gamma-TiCu (P4/nmm) by DFT-r2SCAN (remark: not checked against measurements) → area fraction of open FS sheets 100 %
CaAg (Cmcm, no. 63) by DFT-r2SCAN (remark: not checked against measurements) → area fraction of open FS sheets 100 %
hexagonal tantalum disilicide by DFT-r2SCAN (remark: not checked against measurements) → area fraction of open FS sheets 82 %, closed hole pockets, proportion of FS area 18 %
Re$_{3}$B (Cmcm, no. 63) by DFT-r2SCAN (remark: not checked against measurements; the lattice has imaginary phonons at 295 K in one or more functionals) → area fraction of open FS sheets 99 %, contribution of closed electron sheets to the total Fermi surface area 1 %
CrB-type HfAl by DFT-r2SCAN (remark: not checked against measurements) → area fraction of open FS sheets 74 %, closed hole pockets, proportion of FS area 26 %
PdAl$_{2}$ (Fm-3m, no. 225) by DFT-r2SCAN (remark: not checked against measurements) → area fraction of open FS sheets 85 %, closed hole pockets, proportion of FS area 15 %
C15 HfMo$_{2}$ by DFT-r2SCAN (remark: not checked against measurements) → area fraction of open FS sheets 56 %, closed hole pockets, proportion of FS area 44 %
Li$_{5}$Ni$_{3}$N$_{3}$ (P-62m, no. 189) by DFT-r2SCAN (remark: not checked against measurements) → area fraction of open FS sheets 100 %
Li$_{2}$Pd (P6/mmm, no. 191) by DFT-r2SCAN (remark: not checked against measurements; the lattice has imaginary phonons at 295 K in one or more functionals) → area fraction of open FS sheets 93 %, contribution of closed electron sheets to the total Fermi surface area 7 %
fluorite-type cobalt disilicide by DFT-r2SCAN (remark: not checked against measurements) → closed hole pockets, proportion of FS area 100 %
B2 PdBe (Pm-3m) by DFT-r2SCAN (remark: not checked against measurements; the lattice has imaginary phonons at 295 K in one or more functionals) → area fraction of open FS sheets 67 %, closed hole pockets, proportion of FS area 33 %
D019 MoRh$_{3}$ by DFT-r2SCAN (remark: not checked against measurements) → area fraction of open FS sheets 64 %, closed hole pockets, proportion of FS area 26 %, contribution of closed electron sheets to the total Fermi surface area 9 %
Zr$_{4}$Al$_{3}$ (P6/mmm, no. 191) by DFT-r2SCAN (remark: not checked against measurements) → area fraction of open FS sheets 81 %, contribution of closed electron sheets to the total Fermi surface area 13 %, closed hole pockets, proportion of FS area 6 %
TiSi2-type titanium digermanide, a < b < c axis setting by DFT-r2SCAN (remark: not checked against measurements) → area fraction of open FS sheets 47 %, contribution of closed electron sheets to the total Fermi surface area 37 %, closed hole pockets, proportion of FS area 16 %
MgCu$_{4}$In (F-43m, no. 216) by DFT-r2SCAN (remark: not checked against measurements) → area fraction of open FS sheets 83 %, contribution of closed electron sheets to the total Fermi surface area 8 %, closed hole pockets, proportion of FS area 10 %
face-centered cubic metallic rhodium by DFT-r2SCAN (remark: not checked against measurements) → contribution of closed electron sheets to the total Fermi surface area 79 %, closed hole pockets, proportion of FS area 21 %
ε-Au$_{3}$In, in the setting with a < b by DFT-r2SCAN (remark: not checked against measurements) → area fraction of open FS sheets 99 %
SrNi$_{3}$Ge$_{2}$ (P6$_{3}$/mmc, no. 194) by DFT-r2SCAN (remark: not checked against measurements) → area fraction of open FS sheets 95 %, contribution of closed electron sheets to the total Fermi surface area 5 %
α-calcium metal by DFT-r2SCAN (remark: not checked against measurements) → area fraction of open FS sheets 49 %, contribution of closed electron sheets to the total Fermi surface area 51 %
Cr3Si-type Mo$_{3}$Sn by DFT-r2SCAN (remark: not checked against measurements) → area fraction of open FS sheets 76 %, closed hole pockets, proportion of FS area 16 %, contribution of closed electron sheets to the total Fermi surface area 7 %
NiAs-type platinum monobismuthide by DFT-r2SCAN (remark: not checked against measurements) → area fraction of open FS sheets 62 %, contribution of closed electron sheets to the total Fermi surface area 29 %, closed hole pockets, proportion of FS area 9 %
Pt$_{2}$CdZn (P4/mmm, no. 123) by DFT-r2SCAN (remark: not checked against measurements) → area fraction of open FS sheets 95 %, closed hole pockets, proportion of FS area 5 %
Ti$_{2}$AlN MAX phase by DFT-r2SCAN (remark: not checked against measurements) → area fraction of open FS sheets 93 %, closed hole pockets, proportion of FS area 7 %
NaCl-type zirconium monophosphide by DFT-r2SCAN (remark: not checked against measurements) → area fraction of open FS sheets 86 %, contribution of closed electron sheets to the total Fermi surface area 14 %